TaW6 [R-3], (10-10) surface, 6.8 Å film / hybrid DFT (HSE06) / computed E_gap 0.0 eV
InGaP2 [P4/mmm, #123] / DFT (LDA) / computed E_gap 0.0 eV; vs experiment: Ga0.5In0.5P (alloy, F-43m): band gap = 1.85 eV (direct)
niobium nitride (110) surface [I4_1md, #109], t_film = 7.1 Å / DFT (PBEsol) (remark: doubtful: the gap is so narrow that the bands may be crossed or inverted) / computed E_gap 0.1 eV; vs experiment: bulk NbN (δ, cubic, Fm-3m): band gap = 0 eV (a metal, no gap)
SnPb2O4 [P1, #1] / DFT (LDA) / computed E_gap 1.8 eV
Pd5Sn, (110) film, about 9 Å thick ({111} on the underlying cubic axes), with Pt for the outermost Pd / DFT (r2SCAN) / computed E_gap 0.0 eV
CaMg2Bi2 [Fmmm] / PBEsol+D3(BJ) / computed E_gap 0.0 eV
V3Se2S2 [Cm] / hybrid DFT (HSE06) (remark: doubtful) / computed E_gap 0.0 eV
BaIn4Bi2 (001) surface [P4_2/mnm, #136], t_film = 8.0 Å / DFT (LDA) / computed E_gap 0.0 eV
Cd3ZnS4 [Cm] / DFT (PBEsol) / computed E_gap 1.1 eV
BaAu2P4 (100) surface [Fddd, #70], t_film = 6.5 Å / hybrid DFT (HSE06) / computed E_gap 0.0 eV
Rb4Hg2O (010) surface [C2/m, #12], t_film = 10.6 Å / DFT (PBEsol) / computed E_gap 0.0 eV
TiNb4Mo5 (110) surface [P4/mmm, #123], t_film = 9.0 Å / HSEsol / computed E_gap 0.0 eV
Cs4Co2SeS3F2 [Cm] / GW (G0W0@PBEsol) / computed E_gap 1.3 eV
ZnGa2Se2S2 [P-42m, #111] / DFT (LDA) / computed E_gap 1.4 eV
Ra2Sn [Fm-3m, #225] / DFT (PBEsol) / computed E_gap 0.0 eV
Hf2Zr7 (10-10) surface [P-62m, #189], t_film = 14.9 Å / hybrid DFT (HSE06) / computed E_gap 0.0 eV